Task: estimate the DFT-PBEsol result for Zr2Pt2GaSb (No. 122) (+2.4% uniaxial strain along [110]) (remark: doubtful).
Answer: mean high-frequency relative permittivity 17.92 and static refractive index n(0) averaged over directions 4.234

Q: What does SevenNet-0 (machine-learned potential) give for Sc2ZnTiO6 (No. 148)?
A: The E_f is -2.92 eV per atom.

Task: estimate the DD-r2SCANH result for BiOF (No. 166).
Answer: theoretical minimum vertical band gap 5.326 eV
Measurements on BiOF (P4/nmm) find a band gap of 3.4 eV.

Q: What does DFT (r2SCAN) give for TiCuB (No. 164) (on the lattice of TiAuB)?
A: The ⟨dNN⟩ is 2.289 Å and the ⟨dNN⟩ (Cu site, 12-fold coordination) is 2.912 Å.